DFT results

Ga<sub>4</sub>Ba<sub>5</sub>Se<sub>10</sub> (#42) by r²SCAN+rVV10 and r²SCAN → largest shear thickness coupling k2 2.5 %, largest clamped film e31f 0.27 C/m², largest harvesting figure 0.52 GPa
CuGaTeS (I212121) by DFT-r2SCAN → largest shear thickness coupling k2 0.1 %, largest clamped film e31f 0.09 C/m², largest harvesting figure 0.07 GPa